Simulation summary

Crystal & Case & Theory & Remark & Result \\
\hline
gas-phase reaction SiHCl3 + HF → SiHFCl2 + HCl & - & ωB97M(2)//PBE0-D3(BJ) & not checked against measurements; the barrier from the reactants' complex may be much higher & activation enthalpy at 298 K (one step, from separated reactants) 114.8 kJ/mol \\
the gas-phase oxidative addition RhCp + CH3CH2I → Rh(C2H5)CpI & - & PBE0-D3(BJ)//ωB97X-D3(BJ) & the same calculation in ωB97M-V missed its lab check on activation energies; backside and radical paths weren't searched & activation enthalpy at 298 K (from separated reactants, triplet path) -62.4 kJ/mol \\
the gas-phase reaction GaH2(NiPr2) → GaH + HNiPr2 & - & CCSD(T)//PBE0-D3(BJ) & not checked against measurements & activation enthalpy at 298 K (one step) 232.7 kJ/mol \\
the gas-phase reaction Ga(NEtMe)3 + HF → GaF(NEtMe)2 + HNEtMe & - & ωB97M(2)//PBE0-D3(BJ) & not checked against measurements; the reactants first form a complex; the barrier from the reactants' complex may be much higher & activation enthalpy at 298 K (one step, from separated reactants) -45.1 kJ/mol \\
the gas-phase reaction Zr(N(CH3)2)4 → ZrH(N(CH3)2)3 + CH3NCH2 & - & r²SCAN-D4//PBE0-D3(BJ) & the same calculation in ωB97M-V missed its lab check on main-group barriers; the saddle lies below the separated products & activation enthalpy at 298 K (one step) 169.5 kJ/mol \\
the gas-phase reaction AsH2(nPr) → AsH + C3H8 & - & ωB97M(2)//PBE0-D3(BJ) & not checked against measurements; the products need a change of spin & activation enthalpy at 298 K (one step) 203.4 kJ/mol \\
gas-phase reaction Al(CH3CH(CH2)CH3)2F → Al(CH3CH(CH2)CH3)(CH3)F + CH3CHCH2 & - & rev-vdW-DF2//PBE0-D3(BJ) & the same calculation in ωB97M-V missed its lab check on main-group barriers & activation enthalpy at 298 K (one step) 129.8 kJ/mol \\
gas-phase silylation Rh(CH2CHCHCH2)Cp + SiH4 → Rh(CH2CHCHCH2)(SiH3) + CpH & - & ωB97M-V//ωB97X-D3(BJ) & not checked against measurements; the saddle lies below the separated products; part of the path wasn't followed, so the barrier may be higher; a far lower saddle may exist & activation enthalpy at 298 K (from separated reactants, singlet path) 129.6 kJ/mol \\
homogeneous gas-phase protolytic reaction between WCl$_6$ and N$_2$H$_4$ producing W(NH$_2$NH)Cl$_5$ and HCl & - & PBE0-D3(BJ)//ωB97X-D3(BJ) & the same calculation in ωB97M-V missed its lab check on activation energies & activation enthalpy at 298 K (from separated reactants, singlet path) 37.3 kJ/mol \\
gas-phase silyl group transfer between NiCl$_2$ and SiH$_4$ producing Ni(SiH$_3$)Cl and HCl & - & r²SCAN-D4//ωB97X-D3(BJ) & not checked against measurements; the saddle lies below the separated products & activation enthalpy at 298 K (from separated reactants, triplet path) 88.8 kJ/mol \\
homogeneous gas-phase protolytic reaction between Ni(CH$_2$CHCH$_2$)$_2$ and CH$_3$OH producing Ni(CH$_2$CHCH$_2$)(CH$_3$O) and CH$_3$CHCH$_2$ & - & PBE0-D3(BJ)//ωB97X-D3(BJ) & the same calculation in ωB97M-V missed its lab check on activation energies; the saddle lies below the separated products; part of the path wasn't followed, so the barrier may be higher & activation enthalpy at 298 K (from separated reactants, singlet path) 40.8 kJ/mol \\
the gas-phase reaction ZnMe2 + H2O → ZnMe(OH) + CH4 & - & ωB97M-V//PBE0-D3(BJ) & not checked against measurements; the barrier from the reactants' complex may be much higher & activation enthalpy at 298 K (one step, from separated reactants) 80.1 kJ/mol; Gibbs energy of activation at 298 K and 1 bar (one step, from separated reactants) 116 kJ/mol; Gibbs energy of activation at 500 K and 1 bar (one step, from separated reactants) 142 kJ/mol; Gibbs energy of activation at 700 K and 1 bar (one step, from separated reactants) 166 kJ/mol \\
gas-phase protolysis Rh(EtCp)(CO)2 + HI → RhI(CO)2 + EtCpH & EtCpH: 1-ethylcyclopentadiene & PW6B95-D3(BJ)//ωB97X-D3(BJ) & the same calculation in ωB97M-V missed its lab check on activation energies; the saddle lies below the separated products & activation enthalpy at 298 K (from separated reactants, singlet path) 66.6 kJ/mol \\
gas-phase reaction BiH2Ph → BiH + C6H6 & - & r²SCAN-D4//PBE0-D3(BJ) & not checked against measurements; the products need a change of spin & activation enthalpy at 298 K (one step) 105.2 kJ/mol \\
the gas-phase reaction MoCp2 + SiH3OH → MoH(OSiH3)Cp2 & second reactant: a molecular model of a lone silanol, in its smallest model; surface modeled: silica & r²SCAN-D4//ωB97X-D3(BJ) & not checked against measurements & activation enthalpy at 298 K (from separated reactants, singlet path) 13.8 kJ/mol \\
gas-phase ligand exchange between MoOCl$_3$ and SiH$_3$N(CH$_3$)$_2$ to form MoO(N(CH$_3$)$_2$)Cl$_2$ and SiH$_3$Cl & - & r²SCAN-D4//ωB97X-D3(BJ) & not checked against measurements & activation enthalpy at 298 K (from separated reactants, doublet path) -27.3 kJ/mol \\
gas-phase abstraction Pt(CH3)2(cod) + CH3 → Pt(CH2)(CH3)(cod) + CH4 & cod: 1,5-cyclooctadiene & r²SCAN-D4//ωB97X-D3(BJ) & the same calculation in ωB97M-V missed its lab check on activation energies & activation enthalpy at 298 K (from separated reactants, doublet path) 26.7 kJ/mol \\
gas-phase abstraction Ni(tmeda)Cl2 + CH3 → Ni(CH3N(CH3)CH2CHN(CH3)CH3)Cl2 + CH4 & tmeda: tetramethylethylenediamine & ωB97M-V//ωB97X-D3(BJ) & this method missed its lab check on activation energies; spin-contaminated & activation enthalpy at 298 K (from separated reactants, doublet path) 42.7 kJ/mol \\
gas-phase reaction ZnH(SiH3) → Zn + SiH4 & - & ωB97M-V//PBE0-D3(BJ) & not checked against measurements; spin-contaminated & activation enthalpy at 298 K (one step) 271.7 kJ/mol; Gibbs energy of activation at 298 K and 1 bar (one step) 269 kJ/mol; Gibbs energy of activation at 500 K and 1 bar (one step) 267 kJ/mol; Gibbs energy of activation at 700 K and 1 bar (one step) 266 kJ/mol \\
homogeneous gas reaction SiHCl$_3$ + SiF$_2$ → SiHCl$_2$SiClF$_2$ (bond insertion) & - & PBE0-D3(BJ)//ωB97X-D3(BJ) & the same calculation in ωB97M-V missed its lab check on activation energies & activation enthalpy at 298 K (from separated reactants, singlet path) 44.5 kJ/mol \\
the gas-phase reaction Si(OMe)3(OiPr) → Si(OH)(OMe)3 + propene & - & CCSD(T)//PBE0-D3(BJ) & not checked against measurements & activation enthalpy at 298 K (one step) 254.6 kJ/mol \\
gas-phase reaction WCl5 + NH3 → WCl4(NH2) + HCl & - & ωB97M(2)//PBE0-D3(BJ) & not checked against measurements; spin-orbit coupling is treated only roughly; the barrier from the reactants' complex may be much higher & activation enthalpy at 298 K (one step, from separated reactants) 14.1 kJ/mol \\
gas-phase reaction Sn(OiPr)4 + NH3 → Sn(NH2)(OiPr)3 + iPrOH & - & r²SCAN-D4//PBE0-D3(BJ) & not checked against measurements; the saddle lies below the separated products; the barrier from the reactants' complex may be much higher & activation enthalpy at 298 K (one step, from separated reactants) 2.1 kJ/mol \\
metathesis reaction SiBr$_4$ + Al(CH$_3$)$_3$ → SiBr$_3$CH$_3$ + Al(CH$_3$)$_2$Br in the gas phase & - & r²SCAN-D4//ωB97X-D3(BJ) & not checked against measurements & activation enthalpy at 298 K (from separated reactants, singlet path) 73.5 kJ/mol \\